Calculated properties

Task: estimate the PET-MAD-S 1.6 (machine-learned potential) result for phosphorus-site sulfur (SP) (site 3 of 3) in monoclinic InAl2P3 in Cc (1 of 24 replaced).
Answer: ΔE_sub -0.62 eV

Task: estimate the PET-OMAD-S (machine-learned potential) result for orthorhombic ordered PbTe0.875Se0.125 in Fmm2.
Answer: E_form -0.35 eV per atom